Computed values

formula	space group	system	theory	result
PbSnSeTe	R3m	(11-20) surface, 6.6 Å film	HSE06@PBE	theoretical smallest direct gap 0.936 eV
NiSi	Pmmn, #59	neutral Si antisite on the Ni site, 32-atom cell	DFT-PBEsol	electronic density of states near the Fermi level (within about 0.4 eV) 0.362 states/eV per atom